First-principles data

r2SCAN with spin–orbit coupling run on PtCuSbSe₃ (P2₁2₁2₁) finished: spin-splitting energy ΔE (VB) = 91 meV, spin-orbit-induced spin splitting in the conduction band = 31 meV
r2SCAN with spin–orbit coupling run on C₂₄H₁₆O₄ (C2) finished: spin-splitting energy ΔE (VB) = 0.00 meV, spin-orbit-induced spin splitting in the conduction band = 0.00 meV
r2SCAN with spin–orbit coupling run on Li4Y3ScS8 (R-3m) finished: spin-splitting energy ΔE (VB) = 0.00 meV, α (VB spin splitting) = 0.00 eV Å, spin-orbit-induced spin splitting in the conduction band = 0.00 meV, coefficient α of the linear-in-k spin splitting in the conduction band = 0.00 eV Å
r2SCAN with spin–orbit coupling run on Cd₃AsIBr₂ (Pm) finished: spin-splitting energy ΔE (VB) = 0.00 meV, α (VB spin splitting) = 0.06 eV Å, spin-orbit-induced spin splitting in the conduction band = 0.00 meV, coefficient α of the linear-in-k spin splitting in the conduction band = 0.19 eV Å